Calculated properties

pristine (1̄11) facet of m-HfO₂, surface Hf atom (bonded to 6 O, and to O of the adsorbate; 1.1 Å below the adsorbate-free surface's top heavy atom; one of 3 alike) beside the adsorbed product of the step Ti(OiPr)4 → Ti(OiPr)3* + OiPr*, coverage 0.76 per nm² by HSE06 ΔSCF on r2SCAN+rVV10 geometries (remark: its lab check passed, but had no case like this; the product may have lower forms; less sure for a transition metal in a compound) → Hf 4f7/2 binding energy shift relative to the substrate peak -0.01 eV